Calculated properties

| formula | space group | system | method | remark | result |
|---|---|---|---|---|---|
| monoclinic TaWSTe3 | No. 6 | - | MACE-MPA-0 (machine-learned potential) | - | Debye characteristic temperature from elastic data 147.1 K |
| defect chalcopyrite cadmium gallium telluride | - | neutral V_Ga center (site 2 of 2), 35-atom cell | GGA-PBE | - | average outward displacement of the defect's nearest neighbors -0.554 Å; largest host-atom relaxation distance 0.800 Å |
| GeSi2C2Sn | Cm | - | AM05 | - | electronic DOS in a window of about ±0.4 eV centered on the Fermi energy 0.232 states/eV per atom |
| monoclinic Zr2SSe2Te | No. 6 | 2D sheet, 1 layer | LDA | doubtful | electronic DOS in a window of about ±0.2 eV centered on the Fermi energy 0.139 states/eV per atom |
| tetragonal tungsten disilicide | - | neutral N_i center, 27-atom cell | GGA-PBE | - | largest host-atom relaxation distance 0.225 Å |
| Pb2Zn3SiCl18 | - | 2D sheet | r²SCAN | - | mean nearest-neighbour distance 2.399 Å; distance between the outermost atomic planes 2.936 Å; a-axis lattice constant 10.83 Å; Pb–neighbour distance averaged over the 6 closest atoms 2.552 Å; Si–neighbour distance averaged over the 6 closest atoms 2.225 Å |
| δ′-dititanium nitride | - | (001) surface, 11.1 Å film | LDA | - | surface energy γ 2.37 J m⁻² |
| trigonal Ga3PAs2 | No. 156 | neutral V_As center (site 1 of 4), 36-atom cell | HSE | - | total spin magnetic moment of the cell 0.992 μB; largest atomic spin magnetic moment 0.122 μB |
| trigonal ZnHgS2 | No. 156 | P_S center (site 1 of 6), 1 in 18 | GGA-PBEsol | - | substitutional energy 1.46 eV |
| orthorhombic Bi2Ca | No. 63 | (001) surface, 9.1 Å film | GGA-PBEsol | - | workfunction 3.61 eV |
| TaTiGeSi3 | C2 | - | r²SCAN | - | mean atomic volume 14.6 Å³/atom |
| trigonal PtSTe | No. 156 | Sb_Te center, 1 in 9 | GGA-PBEsol | - | a-axis lattice constant 3.827 Å; c lattice constant 4.760 Å; ⟨d_NN⟩ (dopant site, 3-fold coordination) 2.659 Å; relative change in mean atomic volume -0.281 % |
| trigonal barium disilicide | No. 164 | (11-20) surface, 4.0 Å film | LDA | doubtful: it includes the strain energy of another functional's geometry | surface energy γ 0.79 J m⁻² |
| monoclinic Mo3NbAs4 | No. 6 | P_As center (site 1 of 4), under -1% of biaxial strain in the (001) plane (on the ordered crystal's own axes), 1 in 16 | GGA-PBEsol | - | substitutional energy -0.71 eV |
| Sn2GeSeTe2 | P3m1 | (11-20) surface, 4.3 Å film | WC | - | calculated bandgap energy 1.00 eV |
| SnGeS4 | P2/m | - | LDA | - | calculated direct band gap 0.901 eV |
| InGa2Al3As6 | P1 | Sb substituting for As (site 4 of 6), 1 in 12 | PET-OMat-S (machine-learned potential) | - | substitutional energy 0.61 eV |
| orthorhombic SnTiCaSrO6 | No. 47 | - | r²SCAN | doubtful | effective mass of electrons 1.86 m_0 |
| tetragonal MoWN | No. 119 | (100) surface, 8.5 Å film | GGA-PBEsol | - | mean nearest-neighbour distance 2.071 Å; separation of the film's two opposite outermost atomic planes 6.710 Å; minimum interatomic distance 2.000 Å |
| monoclinic Al6NbHf | No. 12 | - | PET-MAD-S 1.6 (machine-learned potential) | without LO-TO splitting | top zone-centre optical mode 340 1/cm |
| orthorhombic AlGa2As3 | No. 44 | (010) surface, 18.3 Å film | r²SCAN+D3(BJ) | doubtful: it includes the strain energy of another functional's geometry | surface energy γ 0.84 J m⁻² |
| trigonal Cd2BaSb2 | No. 164 | (11-20) surface, 7.3 Å film | GGA-PBE | - | mean nearest-neighbour distance 2.997 Å; separation of the film's two opposite outermost atomic planes 5.220 Å; minimum interatomic distance 2.869 Å |
| trigonal Ti2HfN3 | No. 164 | neutral V_N center (next to 6 Ti), 24-atom cell, from the pure elements | GGA-PBE | - | formation energy E_f 2.68 eV |
| Pd | Fm-3m | (001) surface, 11.7 Å film | vdW-DF-cx | - | electronic DOS in a window of about ±0.2 eV centered on the Fermi energy 2.096 states/eV per atom |